## Mg-for-Al and O-for-N co-substitution pair at the (11-20) 180° domain wall of wurtzite-structure AlN, the armchair inversion boundary, charge 0, defect at (0.333, 0.667, 0) and (0.333, 0.667, -0.5) of the non-polar parent's cell, one defect per 107 Å² of wall
r2SCAN on r2SCAN+rVV10 geometries results
remark: not checked against measurements
defect binding energy at the domain wall, where positive values favor binding: 0.067 eV
abs(ΔE) between the two domains: 0.513 eV

## double Sc-for-Al substitution, as a pair, at the (21-30)-plane 180° domain wall in wurtzite AlN, an IDB* with a kink every 2½ cells, whose step moves those kinks, charge 0, defect at (0.333, 0.667, 0) and (-0.667, 0.667, 0) of the non-polar parent's cell, one defect per 82 Å² of wall
r2SCAN+rVV10 results
remark: not checked against measurements
defect binding energy at the domain wall, where positive values favor binding: 0.070 eV
abs(ΔE) between the two domains: 0.000 eV

## vacancy on the O sublattice at the 180° ferroelectric domain wall on (010) in polar orthorhombic (Pca2₁) ZrO2, with the tetragonal pattern kept and the polar layers in register, charge 0, defect at (0.25, 0.75, 0.25) of the non-polar parent's cell, 3-fold O site, one defect per 54 Å² of wall
HSE06 on r2SCAN+rVV10 geometries results
remark: not checked against measurements
defect binding energy at the domain wall, where positive values favor binding: 0.190 eV
abs(ΔE) between the two domains: 0.001 eV

## La replacing a host Hf atom at the head-to-tail 90° domain wall lying in the (011) plane of orthorhombic Hf0.5Zr0.5O2 (Pca2_1, No. 29), a twin that exchanges b and c, by the operation (a,c,b), cations ordered in planes that alternate along a, charge -1, defect at (0, 0, 0) of the non-polar parent's cell, one defect per 75 Å² of wall
HSE06 on r2SCAN+rVV10 geometries results
remark: not checked against measurements; the periodic cell distorts the wall's potential step; the wall slides freely from some places; uncorrected for its images' field, which can attract the wall
defect binding energy at the domain wall, where positive values favor binding: 0.166 eV